First-principles data

Compound; Case; Functional; Remark; Result
amorphous In-Ga-Zn-O (In:Ga:Zn = 1:4:1); "O vacancy holding two H (charge +1; as H2; the missing O was bonded to 3 Ga; nearest metals Ga at 1.9 Å, Ga at 2.4 Å, Ga at 2.8 Å, Ga at 3.0 Å and Ga at 3.2 Å)"; HSE; "not checked against measurements; a learned potential made the glass"; energy relative to the mean of the two neighbouring charge states (positive if this form is never stable) 1.66 eV
w-GaN with mutually compensating cation and nitrogen vacancies (2.08% and 2.08% of the respective sublattices); Ga47N47 supercell, zero stress; r²SCAN+rVV10; -; "static permittivity perpendicular to c (at fixed strain) 9.83; static permittivity along c (at fixed strain) 10.95"